* SiO2 (P6322), Na substituting for Si, 1 in 12: DFT (PBEsol) M_tot per cell 3 μ_B, highest spin magnetic moment among all atomic sites 0.503 μ_B
* monoclinic AsCd₆S₂Se₅Zn₂ (Pm), close pair: hybrid DFT (HSE06) (remark: doubtful: the k-mesh, or the interpolation on it, may be too coarse) M_tot per cell 0.500 μ_B, highest spin magnetic moment among all atomic sites 0.071 μ_B
* Al2SnWO8 (Cm), Sb substituting for Sn, 1 in 4: PBEsol+SOC M_tot per cell 0.953 μ_B, highest spin magnetic moment among all atomic sites 0.579 μ_B, largest magnitude of the atomic orbital moment μL 0.129 μ_B
* tetragonal AgBiF₄ (I4₁md), Bi-site Sn, 1 in 4: SCAN+rVV10 M_tot per cell 1 μ_B, highest spin magnetic moment among all atomic sites 0.370 μ_B
* tetragonal GaMn₂Mo (P4/mmm), Mo-site W, 12.5% W: DFT (PBEsol) (remark: doubtful) M_tot per cell 5.109 μ_B
* chalcopyrite silver aluminum sulfide (I4̄2d), Al-site Mo, 1 in 10: DFT-LDA M_tot per cell 1 μ_B, highest spin magnetic moment among all atomic sites 0.786 μ_B
* HfZr3S7Se (P3m1), neutral S vacancy (site 1 of 7), 36-atom cell: TASK M_tot per cell 1.928 μ_B, highest spin magnetic moment among all atomic sites 0.426 μ_B
* orthorhombic Hg₃SSeTe (Imm2), S-site P, 1 in 5: r²SCAN0 (remark: doubtful) M_tot per cell 0.250 μ_B, highest spin magnetic moment among all atomic sites 0.047 μ_B